First-principles data

Calculations on the Cu2ZnSiSeS3 (001) surface (space group Cm) with r2SCAN yield a surface energy of 0.47 J/m2.

With r2SCAN, we obtain for the Fe8AuSe15 (101) surface (space group P1) a surface energy of 0.31 J/m2.

Calculations on the CaGeO3 perovskite (111) surface (space group Pnma) with r2SCAN yield a surface energy of 1.19 J/m2.

Calculations on the (310) surface of LiSi (space group I41/a) with r2SCAN yield a surface energy of 0.78 J/m2.

Calculations on the NiAs-type FeSb (11-22) surface with r2SCAN yield a surface energy of 0.65 J/m2.

With r2SCAN, we obtain for the Hf6Ir7Al16 (100) surface (space group Fm-3m) a surface energy of 2.08 J/m2.

With r2SCAN, we obtain for the Cu17Sn2 (01-11) surface (space group R-3m) a surface energy of 1.27 J/m2.

Calculations on the Ca2Pd3Ge (01-15) surface (space group R-3m) with r2SCAN yield a surface energy of 1.03 J/m2.

With optB86b-vdW, we obtain for the (0001) surface of gray As (space group R-3m) a surface energy of 0.30 J/m2.

Calculations on the (111) surface of Ho6TlGa2 (space group Immm) with r2SCAN yield a surface energy of 1.24 J/m2.

With RPBE, we obtain for the Cu21Ag19 (01-1) surface (space group P1) a surface energy of 0.76 J/m2.

Calculations on the LuAl3C3 (20-21) surface (space group P63/mmc) with r2SCAN (remark: may be polar) yield a surface energy of 2.08 J/m2.

Calculations on the Rh2Si (112) surface (space group Pnma) with r2SCAN yield a surface energy of 2.07 J/m2.

With r2SCAN, we obtain for the wurtzite MgTe (10-10) surface (space group P63mc) a surface energy of 0.35 J/m2.

With r2SCAN, we obtain for the (100) surface of Mg7Hg4Zn4GeS16 (space group I-4) a surface energy of 0.45 J/m2.

Calculations on the (101) surface of Ta11Pt4 (space group P42/mnm) with r2SCAN yield a surface energy of 2.82 J/m2.

With r²SCAN+rVV10, we obtain for the Cs2Mg3SnP4 (001) surface (space group Ibam) (remark: may be polar) a surface energy of 0.87 J/m2.

With r2SCAN, we obtain for the (10-10) surface of Fe4Ni (space group R-3m) a surface energy of 2.56 J/m2.

Calculations on the RhZn8Si7Sb16 (112) surface (space group I-4) with PBEsol yield a surface energy of 0.60 J/m2.

With r²SCAN+rVV10, we obtain for the (201) surface of Bi3InS6 (space group P21/m) a surface energy of 0.40 J/m2.

Calculations on the Ti2Si (201) surface (space group I4/mcm) with LDA yield a surface energy of 2.66 J/m2.

With r2SCAN, we obtain for the TiSnS2 (0001) surface (space group R-3m) a surface energy of 0.30 J/m2.

Calculations on the Sc2Cu2Si3 (010) surface (space group Cmcm) with r2SCAN yield a surface energy of 1.46 J/m2.

Calculations on the α-Y2Si2O7 (01-1) surface (space group P-1) with r2SCAN yield a surface energy of 1.19 J/m2.

With r2SCAN, we obtain for the Tb(SeO3)F (010) surface (space group P21/m) (remark: perhaps lowered by a distortion) a surface energy of 0.49 J/m2.

Calculations on the (102) surface of PbSc2O2 (space group I4/mmm) with r2SCAN yield a surface energy of 0.87 J/m2.

With r2SCAN, we obtain for the (101) surface of Ca2PbO4 (space group Pbam) a surface energy of 1.05 J/m2.

Calculations on the CsAuSnS3 (112) surface (space group P4/mcc) with r²SCAN+rVV10 yield a surface energy of 0.46 J/m2.

Calculations on the (112) surface of RbBa4Sb3O (space group I4/mcm) with r²SCAN+rVV10 yield a surface energy of 0.50 J/m2.

Calculations on the Ta2VC2 (01-15) surface (space group R-3m) with r2SCAN yield a surface energy of 2.12 J/m2.

Calculations on the (10-11) surface of AgAsS2 (space group R-3) with r2SCAN yield a surface energy of 0.18 J/m2.

Calculations on the (001) surface of PbSnTe2 (space group P4/mmm) with r²SCAN+rVV10 (remark: perhaps lowered by a distortion) yield a surface energy of 0.42 J/m2.